DFT results

1. Ca3SiO [Imma], +2% biaxial strain in the (001) plane: r²SCAN (remark: without LO-TO splitting) highest zone-center phonon frequency 383 cm-1
2. orthorhombic SeSn₃SrTe₃ [No. 38]: GGA-PBEsol volume 31.3 Å³/atom
3. orthorhombic N₄TaTiZr₂ [No. 65]: HSE theoretical band gap 0.00 eV
4. trigonal Br₆InRbSn [No. 149]: GGA-PBEsol elastic constant C33 8.92 GPa, elastic constant C44 4.95 GPa, Poisson's ratio (Hill average) 0.368, longitudinal speed of sound in a polycrystal 1.986 km/s, transverse speed of sound in a polycrystal 0.907 km/s, elastic Debye temperature 90.28 K
5. cubic TiV₂W [No. 225], at 3 GPa: HSE lowest optical phonon at the zone centre (negative if imaginary) 162.6 cm⁻¹
6. trigonal GeIn₂SnTe₆ [No. 157]: TPSS (remark: doubtful: it includes the strain energy of another functional's geometry) energy of mixing from InGeTe3 and InSnTe3 in the P-31m structure 2.962 meV/atom
7. tetragonal BaInPdZn₂ [No. 107], on the lattice of BaPdInSn2: GGA-PBEsol density of states within about 0.2 eV of the Fermi level 0.717 states/eV per atom, Drude plasma energy (mean over directions) 3.931 eV, Drude plasma energy (in the basal plane) 4.202 eV, Drude plasma energy (along c) 3.324 eV, resistivity times mean free path, ρλ (mean over directions) 16.94 10⁻¹⁶ Ω m², resistivity times mean free path, ρλ (in the basal plane) 14.28 10⁻¹⁶ Ω m²
8. monoclinic S₅SeSn₆ [No. 12]: HSE volume 25.1 Å³/atom